Simulation summary

* H-Si(100) surface (2×1, 1 H on each dimer atom), etch step (*Si)2(*SiH)SnH + HCl(g) → (*Si)2SnHCl + *SiH2 (HCl breaking the Sn-Si dimer bond; Sn in place of the reacting Si atom), 1.18 nm² surface cell: transition-state theory on HSE06-D3(BJ)//r2SCAN+rVV10 with a ωB97M-V cluster correction (remark: r2SCAN+rVV10 missed its lab check on barriers) log10 of the rate of passage through the TS in s⁻¹ per free site from the gas-phase reactant at 1 Torr and 25 °C -18.3, log10 of the rate of passage through the TS in s⁻¹ per free site from the gas-phase reactant at 1 Torr and 250 °C -9.0, log10 of the rate of passage through the TS in s⁻¹ per free site from the gas-phase reactant at 1 Torr and 600 °C -3.9, decadic logarithm of the barrier-crossing rate constant in s⁻¹ from the adsorbed state at 25 °C -11.8